Simulation summary

Sc2TeS in P4/mmm, #123, keeping the Sc2TeSe lattice | PBEsol | θD from the mean sound velocity 313.6 K
PbSiOSe2 in P2_12_12_1, #19 | PBEsol | θD from the mean sound velocity 185.7 K
GaIn3P3Sb in Amm2, #38 | PBEsol | θD from the mean sound velocity 280.5 K
ZnSnO3 in R32 | PBEsol | θD from the mean sound velocity 428.6 K